Simulation summary

single O atom inserted into amorphous Mo₂C, in one cell, at the most stable site, with nearby atoms Mo 2.06, Mo 2.08, Mo 2.16, Mo 2.21, Mo 2.37 Å away | r2SCAN meta-GGA (remark: a learned potential made the glass) | lowest of the three local vibrational mode (LVM) frequencies of O in the frozen host 385 cm-1 | O local vibrational mode (LVM) frequency (middle of three, fixed host) 449 cm-1 | vibrational frequency ν_max of O (highest of 3 modes, fixed host) 523 cm-1
amorphous In-Ga-Zn oxide (In:Ga:Zn = 3:1:1), O atom (bonded to 3 In and 1 Ga; 3.37 Å from the defect) at an O vacancy (charge +2; the missing O was bonded to 2 In and 2 Zn; nearest metals Zn at 2.2 Å, In at 2.4 Å, In at 2.5 Å, Zn at 2.7 Å and Ga at 3.4 Å) | HSE06 on r2SCAN geometries (remark: such values missed their lab check; a learned potential made the glass) | C_Q (e²qQ/h) of ¹⁷O -3.13 MHz
zinc blende Si₀.₅Ge₀.₅, complex formed by a Ge vacancy defect and a B atom occupying a Si lattice site, alloy with ordered site occupancy, spin-only moment 0 μ_B at charge state -1, 1 μ_B at charge state -2 | HISS (remark: the same atoms are lower as another defect; the spin is unsure; the pair isn't bound at some charges) | mass-weighted displacement ΔQ between charge states -1 and -2 5.02 amu^½ Å | largest shift in atomic position between the relaxed -1 and -2 charge states 0.47 angstrom
reaction (Cp)* → CHCHCHCHCH* on Al/Rh-terminated RhAl(110) | harmonic transition-state theory on rev-vdW-DF2 (remark: this method missed its lab check on barriers) | log10(k_1/s⁻¹), forward step, T = 200 °C -4.2 | log10(k_1/s⁻¹), forward step, T = 300 °C -1.2 | log10(k_1/s⁻¹), forward step, T = 400 °C 0.8 | 300 °C reverse rate constant, log10(k/s⁻¹) 7.4
one Pt atom on free-standing monolayer 1T-PtSe2 with two Se vacancies, one in each face and as close as they can be, where it lands, in a periodic sheet of 46 atoms | r2SCAN+rVV10 | absolute HOMO level on the vacuum scale, atom side -5.52 eV | energy of the lowest unoccupied state referenced to the atom-side vacuum level -4.69 eV
the third transition state in the aqueous cleavage of the Si-C bond of SiF-CH2 at a corner of the cage Si4(CH2)6, whose other corners bear H (a cluster model of SiC) by water, 3 further explicit waters, in pure water, associative path; at this point: Si-C breaks and H transfer | ωB97M-V/SMD//B3LYP-D4 | bond order (Wiberg) of the Si–C linkage to the departing fragment 0.24 | IAO partial charge of the central Si 1.70 e | intrinsic atomic orbital (IAO) charge of the departing carbon -1.18 e
neutral Fe atom interacting with a neutral Ga atom in vacuum, lowest-energy electronic solution found, vs. two non-interacting atoms | scalar-relativistic MP2 (remark: not checked against measurements) | E_int at R = 2.2 Å -0.125 eV
Cu(100)-supported Al3 cluster, before reaction with the surface | r2SCAN+rVV10 (remark: this method missed its lab check) | energy of the heaped or upright form less the flat-lying form 1.58 eV
the gas-phase dissociation Zr(NH2)2(NMe2)2 → Zr(NH2)2(NMe2) + NMe2 | PBE0-D3(BJ)//ωB97X-D3(BJ) (remark: not checked against measurements) | dissociation energy at 0 K 3.56 eV
gas-phase dissociation C5F12⁺ → n-C4F9⁺ + CF3, parent molecule: perfluoropentane | ωB97M-V//ωB97X-D3(BJ) (remark: not checked against measurements) | ΔE_diss(0 K) 0.96 eV
gaseous Mo(C2H4)(CO), name: carbonyl(ethylene)molybdenum | ωB97M-V//ωB97X-D3(BJ) (remark: a ground state's spin is unsure) | contribution of molybdenum 5s atomic orbitals to the molecular orbital holding the excess electron in the relaxed anion 56 % | contribution of molybdenum 4d atomic orbitals to the molecular orbital holding the excess electron in the relaxed anion 24 % | contribution of carbon 2p atomic orbitals to the molecular orbital holding the excess electron in the relaxed anion 5 % | added-electron orbital character not attributable to occupied free-atom shells (geometry-optimized anion) 11 % | RMS radius of the excess-electron orbital in the relaxed anion 2.4 angstrom
transition state of the gas-phase protolysis Pt(CH3)2(cod) + HCl → Pt(CH3)(cod)Cl + CH4, singlet path; cod: 1,5-cyclooctadiene | ωB97X-D3(BJ) | absolute value of the imaginary frequency 1079 cm-1 | Σq_Hirshfeld (atoms of reactant 1) 0.36 e
Si dangling bond (backed by two Ge and one Si) with added OH near the interface of HfO2/SiO2 on Si0.75Ge0.25(001) strained to Si, 0.6 Å inside Si₀.₇₅Ge₀.₂₅ from its lower (001) interface with SiO₂ (interface 4) | HISS (remark: one site in one model; the site was built around H, so may be tight; a lower structure may be missing; not checked against measurements) | passivation reaction energy (negative if exothermic) exchanging atoms with O2 molecules and H2 molecules (Fermi level at mid-gap of Si0.75Ge0.25) -4.08 eV | passivation reaction energy (negative if exothermic) from H2O, releasing 1/2 H2 (Fermi level at mid-gap of Si0.75Ge0.25) -1.32 eV
gas-phase reaction GeF3(OH) → GeF3 + OH | a collision-limit estimate on ωB97M(2)//PBE0-D3(BJ) (remark: not checked against measurements) | maximum possible log10 k∞ at 200 °C, k∞ in s⁻¹ -30.5 | maximum possible log10 k∞ at 300 °C, k∞ in s⁻¹ -22.1 | maximum possible log10 k∞ at 400 °C, k∞ in s⁻¹ -16.2
amorphous InGaZnO₄ (a-InGaZnO₄), O atom (bonded to 2 In and 2 Zn; 3.11 Å from the defect) at an O vacancy holding one H (charge -1; as H on metal; the missing O was bonded to 1 In and 2 Zn; nearest metals Zn at 1.9 Å, In at 2.2 Å, Zn at 2.4 Å, Ga at 3.0 Å and Zn at 3.5 Å) | r2SCAN meta-GGA (remark: such values missed their lab check; a learned potential made the glass; metals trap two of the electrons, and in HSE06 such forms are almost never as stable as charge +1) | C_Q (e²qQ/h) of ¹⁷O 3.44 MHz | asymmetry parameter η of the electric field gradient tensor 0.36
intermediate of the gas-phase oxidative addition Ru(acac)2(CO) + H2 → RuH2(acac)2(CO), singlet, with both the old and the new bonds; acac: acetylacetonate | PBE0-D3(BJ)//ωB97X-D3(BJ) (remark: not checked against measurements) | H − H(separated reactants) at 298 K -49.2 kJ/mol
amorphous Si₃N₄ with 4.3 NH₂ and 4.3 NH per 100 Å² of surface, tricarbonyl(trimethylenemethane)ruthenium adsorbed on a full inhibitor layer of benzenethiol (bound by PhSH + NH2* → C6H5S* + NH3; 3.4 per nm²), less one molecule per cell,, 1.16 nm² periodic slab model | r2SCAN+rVV10 (remark: one patch of a glass that a learned potential made; the slab has a lower form) | shortest distance from the molecule's C to the surface's H 2.43 angstrom | height of the precursor Ru atom above the topmost heavy atom of the undisturbed layer 2.2 angstrom | Bader charge of the adsorbate 0.00 e
gaseous Ta(SH)4, name: tetrakis(sulfanyl)tantalum | binary-encounter-Bethe (BEB) theory on Hartree-Fock orbitals with an ωB97M-V threshold (remark: not checked against measurements; Hartree-Fock's electronic state may differ from DFT's) | peak value of the total electron ionisation cross-section Q_ion 19.9 Å² | peak position of the electron-impact ionization cross section 63 eV
a-SiO₂ (4.1 OH/nm²), reaction O-H* + Mo(NtBu)2(NMe2)2 → O-Mo(NtBu)(NHtBu)(NMe2)2* (Mo(NtBu)2(NMe2)2 = bis(tert-butylimido)bis(dimethylamido)molybdenum), 1.45 nm² periodic slab model | r2SCAN+rVV10 (remark: one patch of a glass that a learned potential made; the reference surface relaxed to a lower form; the slab has a lower form) | d_TS(H–N) of the bond formed in the reaction 1.35 angstrom | d_TS(Mo–O) of the bond formed in the reaction 3.40 angstrom | d_TS(O–H) of the bond cleaved in the reaction 1.16 angstrom | lower limit of the transition-state imaginary frequency 618 cm-1
the second transition state in the aqueous cleavage of the Sn-O bond of Sn(OH)3-OIn(OH)2(H2O) (a cluster model of an oxide of In, Ga, Zn or Sn, such as IGZO or ITO) by HF2⁻, 3 further explicit waters, etchant at 1 mol/L, a path on which the metal first binds the new group; at this point: Sn-F forms | B3LYP-D4/C-PCM | interatomic distance r(Sn-O) for the bond to the departing group 2.127 angstrom | absolute value of the imaginary frequency 97 cm-1 | length of the forming Sn–F bond 3.027 angstrom | bond angle between the attacking and departing groups 79 deg
(2×2)-O_hcp/Ru(0001) at θ_O = 0.25, C atom (in C2H6N; bonded to 3 H and N; C-N 1.46 Å) of the adsorbed product of the step Hf(NMe2)4 → Hf(NMe2)3* + NMe2*, areal coverage of 0.99 per square nanometer | r2SCAN on r2SCAN+rVV10 geometries (remark: the product may have lower forms) | ground-state Bader charge of C 0.34 e | C Bader charge (core-hole state, incl. hole charge) -0.77 e | ΔN_Bader of the adsorbate (core-hole state minus ground state, overestimates charge transfer) 0.61
gas-phase dissociative ionization e⁻ + Ni(EtCp)2 → Ni(EtCp)⁺ + EtCp + 2 e⁻ | PBE0-D3(BJ)//ωB97X-D3(BJ) (remark: not checked against measurements; a ground state's spin is unsure) | minimum energy thermochemically required for the reaction at 0 K 10.03 eV
CN on CoAl(110) with mixed Al/Co termination, periodic surface cell of 0.91 square nanometres | RPBE//rev-vdW-DF2 (remark: not checked against measurements) | adlayer energy of formation normalized per adsorbate, 1.1 adsorbates per nm², reference gases CH₄, NH₃ and H₂ 2.22 eV | adlayer energy of formation normalized per adsorbate, 2.2 adsorbates per nm², reference gases CH₄, NH₃ and H₂ 2.21 eV | adlayer energy of formation normalized per adsorbate, 3.3 adsorbates per nm², reference gases CH₄, NH₃ and H₂ 2.22 eV | adlayer energy of formation normalized per adsorbate, 4.4 adsorbates per nm², reference gases CH₄, NH₃ and H₂ 2.20 eV | adlayer energy of formation normalized per adsorbate, 5.5 adsorbates per nm², reference gases CH₄, NH₃ and H₂ 2.43 eV | adlayer energy of formation normalized per adsorbate, 6.6 adsorbates per nm², reference gases CH₄, NH₃ and H₂ 2.58 eV
H diffusion into the Rh(100) surface, θ_H = 1.7 atoms/nm², lowest subsurface minimum ≤ 2.15 Å deep → lowest minimum 2.15–4.3 Å deep, tunneling excluded | RPBE + harmonic transition-state theory on rescaled rev-vdW-DF2 geometries and vibrations | log10 k (k in s⁻¹) at 200 °C 8.2 | log10 k (k in s⁻¹) at 300 °C 9.0 | log10 k (k in s⁻¹) at 400 °C 9.6